First-principles data

## ZrRhCoAl [F-43m]
DFT-PBEsol results
remark: not the ground state
c12: 152.6 GPa
c44: 84.28 GPa
maximum atom-resolved spin moment: 0.709 μB
Voigt-Reuss-Hill Poisson ratio ν_VRH: 0.343
longitudinal wave speed cL in a polycrystal: 5.744 km/s
vt (polycrystal): 2.808 km/s

## tetragonal In₃GaBi₄ [P-4m2]
DFT-HSE06 results
calculated band gap Eg: 0.00 eV

## orthorhombic KNa₂P [Pmmn]
DFT-r2SCAN results
remark: without LO-TO splitting
top zone-centre optical mode: 235 cm-1

## tetragonal Co₃GeAl₂ [P4/mmm]
r2SCAN-L results
mean atomic volume: 11.6 A^3/atom